Simulation summary

Calculations on hexagonal Ir$_2$B$_3$ [P6$_3$/mmc] with DFT (r2SCAN) yield a G-modulus of 111 GPa and an E of 297 GPa.